compound; space group; case; functional; remark; substitution energy [eV]
gold(I) iodide; Cmme; substitutional Te on the I site (Te_I), 1 out of 16; LDA; doubtful: it includes the strain energy of another functional's geometry; 1.43
Zn8Cu; I4/mmm; substitutional Ga on the Zn site (Ga_Zn) (next to 2 Cu and 10 Zn), 1 out of 24; SevenNet-l3i5 (machine-learned potential); -; 0.14
TaRuRh2; P4/mmm; Ir substituting for Ru, 1 in 8; LDA; doubtful: it includes the strain energy of another functional's geometry; -0.75
AlCr3Hf2; R-3m; substitutional Zn on the Al site (Zn_Al), 1 out of 4; PBEsol; -; 0.60
AlTa2; I4_1/amd; substitutional Ti on the Ta site (Ti_Ta) (next to 6 Al and 6 Ta), 1 out of 16; TM; doubtful: it includes the strain energy of another functional's geometry; -0.33
AlIr2TaSr; I-4m2; substitutional Si on the Al site (Si_Al), 1 out of 5; r2SCAN; -; 0.25
ReTl2Cl6; Fm-3m; substitutional Pb on the Tl site (Pb_Tl), 1 out of 8; PBEsol; "not the ground state; doubtful: the cell's symmetry or starting geometry may have kept it from a lower structure"; 0.61
CuRhV6; Pm-3; substitutional Fe on the Rh site (Fe_Rh), 1 out of 4; BEEF-vdW; doubtful: it includes the strain energy of another functional's geometry; 0.57
Ga12ZrSc3; P4/mmm; substitutional Nb on the Sc site (Nb_Sc) (site 2 of 2), 1 out of 6; r2SCAN; -; 1.47
D03 triiron silicide; -; substitutional Mo on the Fe site (Mo_Fe) (next to 8 Fe), 1 out of 24; r2SCAN; -; 0.98
InSbTe2; -; substitutional As on the Te site (As_Te) (5-fold site) in a sheet, 1 out of 16; SevenNet-0 (machine-learned potential); -; 0.37
Al6As5Sb; P-4m2; substitutional Sn on the Al site (Sn_Al) (site 3 of 3), 1 out of 12; optB86b-vdW; doubtful: it includes the strain energy of another functional's geometry; 1.47
LaZnSbS; R-3m; P substituting for Sb, 1 in 8; r2SCAN; -; -0.02
AuPdSrSi2; I-4m2; substitutional Ga on the Si site (Ga_Si), 1 out of 10; PBEsol; -; 0.07
CaBa2F6; Immm; substitutional Cs on the Ba site (Cs_Ba), 1 out of 8; HSE06; doubtful: it includes the strain energy of another functional's geometry; 8.09
ReZrSe4; -; substitutional In on the Re site (In_Re) in a sheet, 1 out of 6; PBEsol; -; 0.30
SnHgAg2Se4; Pmn2_1; substitutional Au on the Hg site (Au_Hg), 1 out of 4; r2SCAN; -; 1.05
WTa4Te10; Cm; substitutional Bi on the Te site (Bi_Te) (site 5 of 10), 1 out of 30; r²SCAN+rVV10; -; 1.58
Pd4La2As3P; P-4m2; substitutional Ag on the Pd site (Ag_Pd) (site 1 of 3), 1 out of 16; HSE06; -; 1.17
InNi2La; Pmma; substitutional Hg on the In site (Hg_In), 1 out of 8; r2SCAN; -; 0.22
Cd6S2Se3Te; Cm; substitutional P on the Se site (P_Se) (site 2 of 3), 1 out of 9; r2SCAN; -; 2.16
Ti2HfTe6; -; substitutional vanadium on the Ti site in a sheet, 1 out of 8; r²SCAN+rVV10; doubtful: it includes the strain energy of another functional's geometry; 1.05
TiZr3S8; -; substitutional As on the S site (As_S) (next to 1 Ti and 2 Zr) in a sheet, 1 out of 24; r2SCAN; doubtful; 2.86
Y4GeBiSe2; P2/m; substitutional Sn on the Bi site (Sn_Bi), 1 out of 4; PET-MAD-S 1.6 (machine-learned potential); -; 0.51
B2 CuPd; Pm-3m; substitutional Sb on the Pd site (Sb_Pd), 1 out of 16; r2SCAN; -; -0.39
AgHfGe2; P4/nmm; substitutional Al on the Ge site (Al_Ge) (next to 4 Ge and 4 Hf), 1 out of 16; HSE06; doubtful: it includes the strain energy of another functional's geometry; 0.01
SnGe12Si3; Pm; substitutional P on the Ge site (P_Ge) (site 12 of 12), 1 out of 24; PBEsol; -; -0.03
RhMn4Ta; F-43m; substitutional Cr on the Mn site (Cr_Mn), 1 out of 16; HSE06; -; -1.01
zinc-blende aluminum nitride; -; substitutional Zn on the Al site (Zn_Al), 1 out of 27; MACE-MPA-0 (machine-learned potential); -; 3.13
Al2Au3; Pnma; substitutional In on the Au site (In_Au) (next to 6 Al and 4 Au), 1 out of 24; r2SCAN; -; 1.37
Sn4Cu3AgNi8; P4/mmm; substitutional Sb on the Sn site (Sb_Sn) (next to 4 Ag, 2 Cu and 8 Ni), 1 out of 8; HSE06; doubtful: it includes the strain energy of another functional's geometry; 0.01
PbCdSn2Se4; P-1; Sb substituting for Pb, 1 in 4; LDA; doubtful: it includes the strain energy of another functional's geometry; 1.00